Simulation summary

Q: What does r²SCAN give for HfSiS (P4/nmm)?
A: The total magnetic moment per atom is 0.00 μB/atom.

Q: What does r2SCAN+rVV10 give for CdSnAs₂ (P3m1)?
A: The bulk modulus is 54 GPa.